Simulation summary

GFN1-xTB (tight binding) run on PtNi3Si4 (space group Pm), -1.2% biaxial strain in the (010) plane (remark: doubtful: it relaxed to a cell whose proportions differ from the given one's by over 8%) finished: strain-induced change in total energy = 1.380 meV atom⁻¹, mean biaxial stress (tension positive) = -1.392 GPa
PET-MAD-S 1.6 (machine-learned potential) run on hexagonal perovskite Cl3CsMg, +0.75% uniaxial strain along [0001] finished: strain-induced change in total energy = 0.278 meV atom⁻¹, uniaxial stress (+ tensile, − compressive) = 0.427 GPa
CHGNet 0.3.0 (machine-learned potential) run on WSiC2 (space group P63mc), -1.5% uniaxial strain along [11-20] finished: strain-induced change in total energy = 1.266 meV atom⁻¹, uniaxial stress (+ tensile, − compressive) = -2.151 GPa
PET-MAD-S 1.6 (machine-learned potential) run on MoNbSi4TiV (space group Pmm2, no. 25), -1.2% biaxial strain in the (010) plane finished: strain-induced change in total energy = 1.934 meV atom⁻¹, mean biaxial stress (tension positive) = -2.177 GPa
PBE run on ordered TiS1.5Se0.5, ultrathin sheet, -1% uniaxial strain along a shortest lattice vector finished: strain-induced change in total energy = 0.868 meV atom⁻¹, 2D uniaxial stress σ (positive in tension) = -0.758 N/m
PET-MAD-S 1.6 (machine-learned potential) run on wurtzite InP (space group P63mc), +1% uniaxial strain along [0001] finished: strain-induced change in total energy = 0.906 meV atom⁻¹, uniaxial stress (+ tensile, − compressive) = 1.130 GPa
PBEsol run on Cd3SeTe2 (space group I-4m2, no. 119), +1.6% biaxial strain in the (001) plane, other dimensions held finished: strain-induced change in total energy = 4.114 meV atom⁻¹, mean biaxial stress (tension positive) = 1.430 GPa
PBEsol run on tetragonal O2Zr, -2.4% biaxial strain in the (001) plane finished: strain-induced change in total energy = 24.37 meV atom⁻¹, mean biaxial stress (tension positive) = -14.71 GPa
PET-OMAD-S (machine-learned potential) run on H2MgNi (space group P4/mmm, no. 123), +3% biaxial strain in the (001) plane finished: strain-induced change in total energy = 8.550 meV atom⁻¹, mean biaxial stress (tension positive) = 5.044 GPa
SevenNet-l3i5 (machine-learned potential) run on Zr5C2N3 (space group R-3m), -2.4% biaxial strain in the (0001) plane finished: strain-induced change in total energy = 20.71 meV atom⁻¹, mean biaxial stress (tension positive) = -11.31 GPa
PBEsol run on In3Ru (space group P42/mnm, no. 136), -3% uniaxial strain along [001] finished: strain-induced change in total energy = 4.868 meV atom⁻¹, uniaxial stress (+ tensile, − compressive) = -2.253 GPa
EAM (force field) run on Fe8Mo3Ti (space group P3m1, no. 156), -1.5% uniaxial strain along [0001] finished: strain-induced change in total energy = 2.210 meV atom⁻¹, uniaxial stress (+ tensile, − compressive) = -3.545 GPa
PBE run on AlIn2PSb2 (space group Cm, no. 8), +0.8% biaxial strain in the (001) plane finished: strain-induced change in total energy = 0.941 meV atom⁻¹, mean biaxial stress (tension positive) = 0.620 GPa
PBEsol run on Al2AsSb (space group R3m), +2.4% shear strain between [0001] and [1-100] finished: strain-induced change in total energy = 1.334 meV atom⁻¹, shear component of the stress tensor = 0.679 GPa
MACE-MPA-0 (machine-learned potential) run on Nb2O10Zr3 (space group C2/m, no. 12), -1.6% uniaxial strain along [100] finished: strain-induced change in total energy = 1.216 meV atom⁻¹, uniaxial stress (+ tensile, − compressive) = -2.188 GPa
PBEsol run on Al3N7Sc3Y (space group R3m, no. 160), +3.6% biaxial strain in the (0001) plane, other dimensions held finished: strain-induced change in total energy = 41.92 meV atom⁻¹, mean biaxial stress (tension positive) = 16.88 GPa
LDA run on Al2GaInSe6 (space group Cm, no. 8), +2.4% biaxial strain in the (001) plane finished: strain-induced change in total energy = 6.887 meV atom⁻¹, mean biaxial stress (tension positive) = 1.786 GPa
SevenNet-l3i5 (machine-learned potential) run on Na4Mn4PAs3 (space group P4mm), +1.6% biaxial strain in the (100) plane finished: strain-induced change in total energy = 1.237 meV atom⁻¹, mean biaxial stress (tension positive) = 0.652 GPa
SevenNet-0+D3(BJ) (machine-learned potential) run on Mo2Se3Te (space group P3m1), +1% uniaxial strain along [11-20], other dimensions held finished: strain-induced change in total energy = 0.878 meV atom⁻¹, uniaxial stress (+ tensile, − compressive) = 1.309 GPa
PET-OMAD-S (machine-learned potential) run on Ga3N2P (space group P3m1, no. 156), -1% biaxial strain in the (0001) plane finished: strain-induced change in total energy = 2.175 meV atom⁻¹, mean biaxial stress (tension positive) = -2.517 GPa
r2SCAN run on PTa (space group I41md, no. 109), -2.4% uniaxial strain along [100], other dimensions held finished: strain-induced change in total energy = 11.09 meV atom⁻¹, uniaxial stress (+ tensile, − compressive) = -9.657 GPa
PET-MAD-S 1.6+D3(BJ) (machine-learned potential) run on ZnTlGaO4 (space group R3m), +1.5% biaxial strain in the (10-10) plane finished: strain-induced change in total energy = 3.561 meV atom⁻¹, mean biaxial stress (tension positive) = 3.117 GPa
SevenNet-l3i5 (machine-learned potential) run on LaO8Ta2Y (space group C2, no. 5), -0.8% biaxial strain in the (100) plane finished: strain-induced change in total energy = 1.246 meV atom⁻¹, mean biaxial stress (tension positive) = -1.900 GPa
PBE run on MoSi6W2 (space group C222, no. 21), +1% uniaxial strain along [001] finished: strain-induced change in total energy = 1.357 meV atom⁻¹, uniaxial stress (+ tensile, − compressive) = 3.246 GPa
PBEsol run on HfSnSi2O8 (space group I-4m2), +2% biaxial strain in the (110) plane finished: strain-induced change in total energy = 8.228 meV atom⁻¹, mean biaxial stress (tension positive) = 6.068 GPa
PET-OMat-S+D3(BJ) (machine-learned potential) run on Cl3NiRb (space group P63/mmc, no. 194), -1% uniaxial strain along [0001] finished: strain-induced change in total energy = 0.401 meV atom⁻¹, uniaxial stress (+ tensile, − compressive) = -0.540 GPa
LDA run on LaO6ScY2 (space group R3, no. 146), +2% uniaxial strain along [11-20] finished: strain-induced change in total energy = 3.481 meV atom⁻¹, uniaxial stress (+ tensile, − compressive) = 4.175 GPa
PBE run on AsPSnZn (space group I212121, no. 24), +2% biaxial strain in the (001) plane finished: strain-induced change in total energy = 5.297 meV atom⁻¹, mean biaxial stress (tension positive) = 1.703 GPa
LDA run on CdNiPt2 (space group C2/m, no. 12), +1% biaxial strain in the (010) plane, other dimensions held (remark: doubtful) finished: strain-induced change in total energy = 4.265 meV atom⁻¹
PBEsol run on orthorhombic GeNi, -2.4% biaxial strain in the (100) plane (remark: doubtful) finished: strain-induced change in total energy = 9.674 meV atom⁻¹
PET-OMat-S (machine-learned potential) run on CuPt-ordered InGaAs2 (space group R3m), +2.4% biaxial strain in the (0001) plane finished: strain-induced change in total energy = 10.54 meV atom⁻¹, mean biaxial stress (tension positive) = 2.554 GPa
PBEsol run on Ba3Ti2SnO9 (space group Pmm2), +4.5% uniaxial strain along [010], other dimensions held finished: strain-induced change in total energy = 20.60 meV atom⁻¹, uniaxial stress (+ tensile, − compressive) = 10.70 GPa